Calculated properties

formula & case & theory & remark & result \\
\hline
SiO$_2$(101) (α-cristobalite, 4.9 single silanols/nm²) & band of the skeletal bend at N bonded to two C and Mo (mixed with the skeletal bend at Mo bonded to three N and O; torsion of CH3 bonded to N; one mode per cell) at the reacting site after the step O-H* + Mo(NMe2)4 → O-Mo(NMe2)3* + HNMe2, supercell cross-section 1.6 nm² & PBEsol & not checked against measurements; the product may have lower forms; less sure, as it couples to atoms that were held & infrared intensity (per cell, field normal to the surface) 2.6 km/mol \\
pristine Si(001)(2×1) & band of the Si-H stretch of SiH3 bonded to C (the higher in wavenumber of 2 such; one mode per cell) at the reacting site after the step SiH4(g) → SiH3* + H* (at the two atoms of one dimer (bare Si and bare C)), supercell cross-section 2.4 nm² & PBEsol & not checked against measurements; another conformer than in r2SCAN+rVV10; the product may have lower forms & infrared intensity (per cell, field normal to the surface) 17 km/mol \\
bare TiN(100) & band of the antisymmetric Ti-N stretch of N bonded to Hf and five Ti (one mode per cell) at the reacting site after the step HfCl4 → HfCl3* + Cl*, supercell cross-section 1.2 nm² & PBEsol & not checked against measurements; the product may have lower forms & infrared intensity (per cell, field normal to the surface) 0.0 km/mol \\
adsorbate-free α-Al$_2$O$_3$(0001) & band of the rock of CH3 bonded to Si (mixed with the antisymmetric Si-C stretch of CH3 bonded to Si; the 2nd highest in wavenumber of 4 such; one mode per cell) at the reacting site after the step SiMe3Cl → SiMe3* + Cl*, supercell cross-section 1.4 nm² & PBEsol & not checked against measurements; other bonds also changed, which the equation doesn't show; the product may have lower forms & infrared intensity (per cell, field normal to the surface) 0.8 km/mol \\
amorphous HfO2 with 6.7 OH per nm² & band of the Hf-Cl stretch of Cl bonded to Hf (mixed with the antisymmetric Hf-O stretch of OH bonded to two Hf; one mode per cell) at the reacting site after the step O-H* + HfCl4 → O-HfCl3* + HCl, 1.2 nm² cell & PBEsol & not checked against measurements; one small patch, and a learned potential made the glass; the product may have lower forms; less sure, as it couples to atoms that were held; rough, from few k-points & infrared intensity (per cell, summed over both in-plane directions) 160 km/mol \\
β-phase Si$_3$N$_4$ (0001) surface with areal densities of 6.0 NH$_2$/nm² and 6.0 NH/nm² & band of the rock of NH2 bonded to Hf and Si (mixed with the twist of NH2 bonded to Hf and Si; one mode per cell) at the reacting site before the step N-HfCl3* + N2H4 → N-HfCl2(NHNH2)* + HCl (earlier: HfCl4 binds at N-H and loses Cl as HCl), supercell cross-section 1.5 nm² & r2SCAN+rVV10 & not checked against measurements; less sure, as it couples to atoms that were held & infrared intensity (per cell, field normal to the surface) 0.4 km/mol \\
a-InGaZnO$_4$ with 6.9 surface OH sites per nm² & band of the antisymmetric Ga-C stretch of CH3 bonded to Ga (one mode per cell) at the reacting site before the step O-GaMe2* + H2O → O-GaMe(OH)* + CH4 (earlier: GaMe3 binds at O-H and loses Me as CH4), supercell cross-section 1.2 nm² & PBEsol & not checked against measurements; one small patch, and a learned potential made the glass; noisy force constants; rough, from few k-points & infrared intensity (per cell, summed over both in-plane directions) 39 km/mol \\
Mo(110) (clean) & band of the symmetric Ru-C stretch of CH bonded to two C and Ru (mixed with the symmetric Mo-Ru stretch of Ru bonded to five C and four Mo; one mode per cell) at the reacting site after the step RuCp2 → Ru(C5H5)* + C5H5*, supercell cross-section 1.1 nm² & PBEsol & not checked against measurements; the product may have lower forms & infrared intensity (per cell, field normal to the surface) 0.0 km/mol \\
Ru(0001) (clean) & band of the C-H stretch of CH bonded to two C and Ru (the higher in wavenumber of 2 such; 3 modes per cell) at the reacting site after the step aniline → NHPh* + H* (aniline dissociates at a bond to H), supercell cross-section 1.0 nm² & rev-vdW-DF2 & not checked against measurements; the product may have lower forms & infrared intensity (per cell, field normal to the surface) 0.6 km/mol \\